DFT results

When tmeda adsorbed on Al/Ni-terminated NiAl(110) (tmeda: tetramethylethylenediamine) is calculated with rev-vdW-DF2, the shortest bond from adsorbate N to surface Al is 2.33 Å, the longest C-N bond length within the adsorbate is 1.49 Å and the C-C bond length within the adsorbate is 1.52 Å.
We ran r²SCAN+rVV10 on imidazole adsorbed on amorphous Al2O3 with 7.2 OH per nm² (coverage 0.90 per nm², intact) (remark: one small patch, and a learned potential made the glass; the surface is metastable, as it has a lower form) and found that its shortest bond from adsorbate N to surface Al is 2.00 Å and its largest change in C-N bond length on adsorption is -0.014 Å.
We ran rev-vdW-DF2 on NO adsorbed on the (110) facet of Al3Ta with Al as the terminating layer and found that its shortest bond from adsorbate N to surface Al is 1.85 Å, its shortest bond from adsorbate N to surface Ta is 2.07 Å, its shortest bond from adsorbate O to surface Al is 1.78 Å and its N-O bond length within the adsorbate is 1.46 Å.
When SiN adsorbed on the (110) facet of Al3Ti with Al as the terminating layer is calculated with rev-vdW-DF2, the shortest bond from adsorbate N to surface Al is 1.89 Å, the shortest bond from adsorbate N to surface Ti is 2.22 Å, the shortest bond from adsorbate Si to surface Al is 2.59 Å, the shortest bond from adsorbate Si to surface Ti is 2.73 Å and the N-Si bond length within the adsorbate is 1.78 Å.
We ran rev-vdW-DF2 on CH3N adsorbed on Al/Ir-terminated IrAl(110) and found that its shortest bond from adsorbate N to surface Al is 1.85 Å, its shortest bond from adsorbate N to surface Ir is 2.12 Å, its C-H bond length within the adsorbate is 1.10 Å and its C-N bond length within the adsorbate is 1.46 Å.
We ran rev-vdW-DF2 on CH3NH2 adspecies on the Al termination of CuAl2(001) (theta phase) and found that its shortest bond from adsorbate N to surface Al is 2.07 Å, its C-H bond length within the adsorbate is 1.10 Å, its C-N bond length within the adsorbate is 1.48 Å and its N-H bond length within the adsorbate is 1.03 Å.
We ran r²SCAN+rVV10 on NH3 on AlN(0001) with F:top-Al = 3:4 (adsorbed without dissociation, 1.00/nm²) (remark: the slab has an unscreened polarization field; a bond of the surface opens) and found that its shortest bond from adsorbate N to surface Al is 1.95 Å, its shortest hydrogen bond (N-H···F, from the adsorbate's H to the acceptor) is 1.94 Å and its largest change in N-H bond length on adsorption is 0.014 Å.
When adsorbed CH3N on the Al-terminated γ-TiAl(110) surface is calculated with rev-vdW-DF2, the shortest bond from adsorbate N to surface Al is 2.08 Å, the shortest bond from adsorbate N to surface Ti is 2.10 Å, the longest C-H bond length within the adsorbate is 1.11 Å and the C-N bond length within the adsorbate is 1.49 Å.
We ran rev-vdW-DF2 on Al/Rh-terminated RhAl(110) with adsorbed NH2 and found that its shortest bond from adsorbate N to surface Al is 1.92 Å, its shortest bond from adsorbate N to surface Rh is 2.22 Å and its N-H bond length within the adsorbate is 1.02 Å.
We ran rev-vdW-DF2 on N atom adsorbed on the Al-terminated RuAl(100) surface and found that its shortest bond from adsorbate N to surface Al is 2.04 Å and its shortest bond from adsorbate N to surface Ru is 2.33 Å.